DFT results

[HISS+SOC] Ca₅Ag (space group No. 123), (1 0 1) surface plane, 11.0 Å film: work function = 2.81 eV
[PBEsol+DMFT] Ca₂RuZn₆ (space group No. 164): largest lasting moment of a d shell in the paramagnet = 0.083 μB, largest instantaneous moment of a d shell = 1.309 μB, mass enhancement of the quasiparticles = 1.060
[r2SCAN0] Ca₄Sn₃GeN₈ (space group No. 166): calculated widest gap near the Fermi level = 3.529 eV, calculated gap between filled and empty levels = 3.529 eV
[DFT (PBEsol)] Mg3Hf2 (space group R-3m), neutral Mg vacancy (next to 12 Mg), 35-atom cell: density of states within about 0.4 eV of the Fermi level = 0.641 states/eV per atom